Simulation summary

[r2SCAN+rVV10] TmCoBr (P3̄m1, #164): volume = 22.8 Å³ per atom
[r2SCAN+rVV10] NdMgAsO (P4/nmm): volume = 19.5 Å³ per atom